Relaxed structures from a DFT study of an ordered monolayer of the thiol C7H8S (R-SH → RS* + ½ H2, R = benzyl) on bare Ag(111)

They can include metastable forms, forms that only their symmetry keeps from distorting, and reference structures, such as a clean host or a free molecule. Many lattices were held, and may come from another functional. Learned potentials proposed many of the starting structures, and made any amorphous part.

A slab (24 Ag, 14 C, 14 H and 2 S atoms), relaxed in rev-vdW-DF2 with the first 12 atoms held:
54
Lattice="-8.6477 0 0 0 -4.9927 0 0 0 36" pbc="T T F"
Ag -5.765 -3.328 1
Ag -2.882 -3.328 1
Ag 0 -3.328 1
Ag -7.206 -0.832 1
Ag -4.324 -0.832 1
Ag -1.441 -0.832 1
Ag -7.206 -4.161 3.354
Ag -4.324 -4.161 3.354
Ag -1.441 -4.161 3.354
Ag -5.765 -1.664 3.354
Ag -2.883 -1.664 3.354
Ag 0 -1.664 3.354
Ag -5.763 -4.987 5.713
Ag -7.226 -2.509 5.715
Ag -4.323 -2.479 5.723
Ag -1.431 -2.491 5.706
Ag -8.645 -0.008 5.777
Ag -2.883 -0.017 5.76
Ag -5.783 -3.327 8.047
Ag -2.898 -3.287 8.03
Ag -0.002 -3.394 8.127
Ag -7.194 -0.851 8.07
Ag -1.47 -0.832 8.144
Ag -4.286 -0.743 8.147
S -5.666 -1.49 10.114
S -0.927 -2.253 10.184
H -6.367 -4.237 10.813
H -2.276 -4.208 10.756
H -3.225 -2.68 10.912
H -7.671 -0.47 11.017
C -2.26 -3.169 11.125
C -6.603 -0.255 11.18
H -0.595 -4.815 12.504
H -4.83 -3.764 12.6
C -1.925 -3.112 12.583
C -6.221 -0.427 12.613
H -7.544 -2.111 12.941
H -3.198 -1.407 12.986
C -1.025 -4.035 13.138
C -5.28 -4.561 13.199
C -2.493 -2.13 13.407
C -6.811 -1.434 13.393
C -4.94 -4.696 14.546
C -0.698 -3.978 14.492
C -6.47 -1.57 14.738
C -2.17 -2.077 14.764
H -8.646 -4.709 14.907
H -4.213 -4.011 14.989
C -1.273 -2.999 15.309
H -6.934 -2.359 15.334
C -5.537 -0.704 15.318
H -2.621 -1.307 15.392
H -1.022 -2.958 16.372
H -5.27 -0.812 16.372

A slab (24 Ag, 14 C, 14 H and 2 S atoms), relaxed in rev-vdW-DF2 with the first 12 atoms held:
54
Lattice="-8.6477 0 0 0 -4.9927 0 0 0 36" pbc="T T F"
Ag -5.765 -3.328 1
Ag -2.882 -3.328 1
Ag 0 -3.328 1
Ag -7.206 -0.832 1
Ag -4.324 -0.832 1
Ag -1.441 -0.832 1
Ag -7.206 -4.161 3.354
Ag -4.324 -4.161 3.354
Ag -1.441 -4.161 3.354
Ag -5.765 -1.664 3.354
Ag -2.883 -1.664 3.354
Ag 0 -1.664 3.354
Ag -2.879 -4.987 5.708
Ag -7.192 -2.49 5.699
Ag -4.342 -2.511 5.711
Ag -1.44 -2.478 5.721
Ag -5.758 -0.008 5.77
Ag 0 -0.012 5.755
Ag -2.893 -3.326 8.041
Ag -0.006 -3.282 8.025
Ag -5.761 -3.395 8.12
Ag -4.314 -0.853 8.064
Ag -7.236 -0.824 8.125
Ag -1.4 -0.738 8.142
S -2.786 -1.49 10.109
S -6.733 -2.259 10.16
H -8.078 -4.21 10.769
H -3.545 -4.249 10.794
H -0.374 -2.68 10.929
H -4.806 -0.519 11.028
C -8.054 -3.168 11.13
C -3.744 -0.269 11.176
H -6.354 -4.793 12.494
H -1.966 -3.734 12.544
C -7.688 -3.094 12.58
C -3.34 -0.409 12.606
H -4.646 -2.096 12.985
H -0.314 -1.391 12.989
C -6.77 -4.003 13.127
C -2.4 -4.524 13.166
C -8.239 -2.102 13.403
C -3.911 -1.406 13.413
C -2.047 -4.627 14.512
C -6.401 -3.917 14.468
C -7.875 -2.019 14.748
C -3.558 -1.51 14.757
H -5.682 -4.633 14.876
H -1.32 -3.928 14.932
C -6.952 -2.923 15.281
C -2.628 -0.623 15.31
H -4.011 -2.289 15.374
H -8.31 -1.238 15.375
H -6.661 -2.85 16.333
H -2.357 -0.705 16.366

A slab (24 Ag, 14 C, 14 H and 2 S atoms), relaxed in rev-vdW-DF2 with the first 12 atoms held:
54
Lattice="-8.6477 0 0 0 -4.9927 0 0 0 36" pbc="T T F"
Ag -5.765 -3.328 1
Ag -2.882 -3.328 1
Ag 0 -3.328 1
Ag -7.206 -0.832 1
Ag -4.324 -0.832 1
Ag -1.441 -0.832 1
Ag -7.206 -4.161 3.354
Ag -4.324 -4.161 3.354
Ag -1.441 -4.161 3.354
Ag -5.765 -1.664 3.354
Ag -2.883 -1.664 3.354
Ag 0 -1.664 3.354
Ag -5.753 -4.987 5.702
Ag -0.006 -4.978 5.726
Ag -7.195 -2.521 5.742
Ag -4.335 -2.478 5.739
Ag -1.433 -2.494 5.703
Ag -2.872 -0.021 5.735
Ag -2.882 -3.318 8.002
Ag -7.188 -0.826 7.989
Ag -0.014 -3.386 8.129
Ag -5.802 -3.309 8.145
Ag -4.327 -0.863 8.13
Ag -1.477 -0.814 8.111
S -0.486 -1.933 10.124
S -4.843 -4.463 10.176
H -2.357 -3.367 10.8
H -6.243 -1.381 10.774
H -7.135 -4.82 10.937
H -2.674 -1.631 11.082
C -6.186 -0.345 11.145
C -1.92 -2.433 11.188
H -4.529 -2.024 12.493
C -1.51 -2.608 12.627
C -5.839 -0.306 12.599
H -0.168 -0.911 12.682
H -2.768 -4.35 12.901
H -7.096 -3.588 13.028
C -4.944 -1.242 13.139
C -0.619 -1.726 13.255
C -6.393 -4.321 13.437
C -2.075 -3.649 13.378
C -4.602 -1.2 14.49
C -0.303 -1.876 14.605
C -1.77 -3.791 14.733
C -6.061 -4.284 14.793
H -3.905 -1.938 14.893
H -8.247 -1.18 15.07
H -2.217 -4.611 15.299
C -5.162 -0.222 15.319
H -6.502 -3.516 15.432
C -0.883 -2.907 15.35
H -0.639 -3.026 16.409
H -4.895 -0.188 16.379

A slab (28 Ag, 14 C, 14 H and 2 S atoms), relaxed in rev-vdW-DF2 with the first 14 atoms held:
58
Lattice="-10.089 -2.4964 0 0 -4.9927 0 0 0 36" pbc="T T F"
Ag -7.206 -5.825 1
Ag -4.324 -5.825 1
Ag -8.648 -3.328 1
Ag -5.765 -3.328 1
Ag -2.882 -3.328 1
Ag 0 -3.328 1
Ag -1.441 -0.832 1
Ag -8.648 -6.657 3.354
Ag -7.206 -4.161 3.354
Ag -4.324 -4.161 3.354
Ag -1.441 -4.161 3.354
Ag -5.765 -1.664 3.354
Ag -2.883 -1.664 3.354
Ag 0 -1.664 3.354
Ag -8.67 -4.998 5.706
Ag -5.802 -5.015 5.718
Ag -2.901 -5.01 5.712
Ag -0.041 -4.992 5.723
Ag -7.23 -2.498 5.707
Ag -4.321 -2.532 5.729
Ag -1.47 -2.514 5.776
Ag -4.376 -5.867 8.023
Ag -8.67 -3.285 8.01
Ag -7.174 -5.862 8.136
Ag -5.799 -3.36 8.077
Ag -0.019 -3.323 8.102
Ag -1.476 -0.882 8.112
Ag -2.984 -3.354 8.164
S -8.624 -5.132 10.066
S -2.089 -4.596 10.172
H -4.01 -1.124 10.524
H -9.597 -7.12 11.052
C -3.331 -5.549 11.183
H -6.021 -5.218 11.287
C -8.883 -6.368 11.425
H -7.918 -6.866 11.601
H -0.517 -1.742 11.668
H -2.74 -1.296 11.747
C -5.498 -4.595 12.019
C -4.101 -4.639 12.09
C -0.207 -2.142 12.64
C -9.396 -5.712 12.68
H -7.321 -3.78 12.822
C -6.229 -3.773 12.88
C -3.443 -3.827 13.028
H -2.35 -3.824 13.073
C -5.567 -2.969 13.81
C -0.693 -1.576 13.82
H -1.386 -0.733 13.776
C -8.998 -6.207 13.929
C -4.17 -2.996 13.879
H -8.308 -2.059 13.978
H -6.13 -2.312 14.478
H -3.644 -2.36 14.595
C -9.487 -5.647 15.11
C -0.292 -2.079 15.061
H -0.668 -1.63 15.983
H -9.163 -6.051 16.073

A slab (28 Ag, 14 C, 14 H and 2 S atoms), relaxed in rev-vdW-DF2 with the first 14 atoms held:
58
Lattice="-10.089 -2.4964 0 0 -4.9927 0 0 0 36" pbc="T T F"
Ag -7.206 -5.825 1
Ag -4.324 -5.825 1
Ag -8.648 -3.328 1
Ag -5.765 -3.328 1
Ag -2.882 -3.328 1
Ag 0 -3.328 1
Ag -1.441 -0.832 1
Ag -8.648 -6.657 3.354
Ag -7.206 -4.161 3.354
Ag -4.324 -4.161 3.354
Ag -1.441 -4.161 3.354
Ag -5.765 -1.664 3.354
Ag -2.883 -1.664 3.354
Ag 0 -1.664 3.354
Ag -8.682 -5.001 5.72
Ag -5.773 -4.989 5.734
Ag -2.931 -5.027 5.72
Ag -0.006 -4.979 5.749
Ag -7.245 -2.536 5.739
Ag -4.359 -2.504 5.71
Ag -1.447 -2.513 5.707
Ag -7.232 -5.846 8.008
Ag -2.877 -3.362 8.017
Ag -1.485 -0.845 8.028
Ag -4.324 -5.828 8.137
Ag -5.812 -3.379 8.127
Ag -0.059 -3.361 8.177
Ag -8.671 -3.317 8.16
S -4.762 -2.299 10.144
S -9.267 -4.641 10.229
H -1.456 -1.247 10.521
H -7.067 -6.711 10.756
H -5.918 -5.367 11.087
C -0.544 -1.245 11.145
C -6.083 -6.452 11.176
H -0.202 -0.207 11.276
H -2.262 -3.3 11.66
H -7.405 -3.512 12.374
C -1.699 -2.991 12.547
C -0.789 -1.926 12.454
C -5.939 -1.937 12.584
H -4.427 -5.475 13.075
C -6.698 -3.02 13.051
C -5.015 -1.327 13.443
H -9.499 -3.167 13.546
C -0.1 -1.517 13.605
H -2.615 -4.465 13.829
C -1.907 -3.637 13.765
C -6.55 -3.47 14.363
H -7.145 -4.316 14.716
C -0.307 -2.165 14.822
C -4.858 -1.783 14.751
C -1.208 -3.229 14.905
C -5.629 -2.853 15.214
H -4.132 -1.303 15.411
H -9.854 -4.329 15.712
H -1.369 -3.742 15.856
H -5.507 -3.212 16.239

A slab (28 Ag, 14 C, 14 H and 2 S atoms), relaxed in rev-vdW-DF2 with the first 14 atoms held:
58
Lattice="-10.089 -2.4964 0 0 -4.9927 0 0 0 36" pbc="T T F"
Ag -7.206 -5.825 1
Ag -4.324 -5.825 1
Ag -8.648 -3.328 1
Ag -5.765 -3.328 1
Ag -2.882 -3.328 1
Ag 0 -3.328 1
Ag -1.441 -0.832 1
Ag -8.648 -6.657 3.354
Ag -7.206 -4.161 3.354
Ag -4.324 -4.161 3.354
Ag -1.441 -4.161 3.354
Ag -5.765 -1.664 3.354
Ag -2.883 -1.664 3.354
Ag 0 -1.664 3.354
Ag -8.661 -5.001 5.705
Ag -5.801 -5.002 5.706
Ag -2.902 -5.001 5.715
Ag -7.246 -2.491 5.745
Ag -4.331 -2.523 5.733
Ag -1.484 -2.495 5.738
Ag -0.021 -0.035 5.731
Ag -4.385 -5.852 8.032
Ag -0.019 -3.344 7.99
Ag -7.231 -5.861 8.131
Ag -8.723 -3.32 8.122
Ag -5.782 -3.332 8.057
Ag -1.502 -0.917 8.132
Ag -2.973 -3.344 8.159
S -1.9 -4.471 10.142
S -7.671 -4.389 10.145
H -9.973 -4.998 10.721
H -4.068 -5.463 10.775
H -8.814 -6.322 11.078
C -8.994 -5.238 11.162
C -3.158 -5.174 11.323
H -2.701 -1.099 11.733
H -5.612 -4.32 12.103
H -0.285 -0.713 12.32
C -3.476 -4.178 12.403
C -8.906 -4.769 12.577
C -4.81 -3.86 12.688
H -1.413 -3.776 12.926
C -9.693 -3.699 13.026
H -7.409 -6.22 13.122
C -2.461 -3.566 13.156
C -8.027 -5.39 13.476
C -5.124 -2.966 13.714
H -6.172 -2.757 13.941
C -2.774 -2.664 14.173
C -9.619 -3.272 14.352
C -4.109 -2.36 14.456
H -0.154 -4.938 14.693
H -1.969 -2.188 14.738
C -7.949 -4.964 14.801
C -8.749 -3.907 15.244
H -4.354 -1.647 15.247
H -7.264 -5.463 15.492
H -8.693 -3.573 16.283

A slab (16 Ag, 7 C, 7 H and 1 S atoms), relaxed in rev-vdW-DF2 with the first 8 atoms held:
31
Lattice="-5.7651 0 0 0 -4.9927 0 0 0 36" pbc="T T F"
Ag -2.882 -3.328 1
Ag 0 -3.328 1
Ag -4.324 -0.832 1
Ag -1.441 -0.832 1
Ag -4.324 -4.161 3.354
Ag -1.441 -4.161 3.354
Ag -2.883 -1.664 3.354
Ag 0 -1.664 3.354
Ag -5.764 -4.968 5.729
Ag -2.904 -4.988 5.724
Ag -4.324 -2.473 5.729
Ag -1.441 -2.5 5.726
Ag -1.456 -0.827 8.045
Ag -2.825 -3.368 8.08
Ag -0.018 -3.313 8.114
Ag -4.358 -0.758 8.089
S -4.291 -2.485 10.012
H -1.653 -2.015 10.729
H -5.647 -3.893 11.451
C -5.054 -2.989 11.649
C -1.318 -1.505 11.638
H -3.045 -0.225 11.697
C -0.112 -1.889 12.242
C -2.109 -0.5 12.193
H -4.205 -3.246 12.3
C -1.708 -4.859 13.374
C -5.477 -1.24 13.419
H -2.321 -4.066 13.811
H -4.534 -1.524 13.896
C -0.508 -0.239 13.984
H -0.184 -4.736 14.902

A slab (16 Ag, 7 C, 7 H and 1 S atoms), relaxed in rev-vdW-DF2 with the first 8 atoms held:
31
Lattice="2.8826 4.9927 0 -2.8826 4.9927 0 0 0 36" pbc="T T F"
Ag 0 1.664 1
Ag -1.441 4.161 1
Ag 1.441 4.161 1
Ag 0 6.657 1
Ag 0 3.329 3.354
Ag -1.441 5.825 3.354
Ag 1.441 5.825 3.354
Ag 0 8.321 3.354
Ag -0.005 0.025 5.69
Ag 0.002 5.009 5.678
Ag -1.442 7.484 5.737
Ag 1.44 7.487 5.687
Ag -1.446 4.199 7.967
Ag 1.447 4.179 8.009
Ag 0.028 1.725 8.131
Ag -0.021 6.671 8.095
S 1.434 6.446 10.159
H -2.156 3.789 10.365
C -1.748 3.045 11.078
H -1.268 6.691 11.095
H -0.772 3.415 11.429
C -1.022 7.135 12.065
C 0.184 7.834 12.226
H 0.047 1.435 12.994
C 0.978 1.992 13.135
C 0.488 8.381 13.481
H -1.458 3.936 13.616
C 1.285 2.547 14.381
C -0.401 8.24 14.55
H 0.59 2.43 15.217
H -0.153 8.678 15.52

A slab (16 Ag, 7 C, 7 H and 1 S atoms), relaxed in rev-vdW-DF2 with the first 8 atoms held:
31
Lattice="2.8826 4.9927 0 -2.8826 4.9927 0 0 0 36" pbc="T T F"
Ag 0 1.664 1
Ag -1.441 4.161 1
Ag 1.441 4.161 1
Ag 0 6.657 1
Ag 0 3.329 3.354
Ag -1.441 5.825 3.354
Ag 1.441 5.825 3.354
Ag 0 8.321 3.354
Ag -0.004 0.022 5.692
Ag 0.002 5.006 5.68
Ag -1.441 7.483 5.736
Ag 1.441 7.485 5.686
Ag -1.447 4.193 7.974
Ag 1.447 4.175 8.013
Ag 0.031 1.724 8.124
Ag -0.021 6.666 8.093
S 1.444 6.411 10.146
H 0.68 8.722 10.432
H -1.303 6.663 11.052
C 1.113 7.968 11.119
H -0.801 3.357 11.477
C -1.037 7.01 12.055
C 0.177 7.685 12.261
H 0.044 1.233 12.943
C 0.98 1.769 13.12
C 0.504 8.11 13.556
H -1.437 3.646 13.726
C -1.569 7.192 14.408
C -0.367 7.87 14.622
H 0.634 2.004 15.242
H -0.101 8.211 15.625
